DFT results

- CuGaHf (P-6m2): HSE V/N 16.3 Å3/atom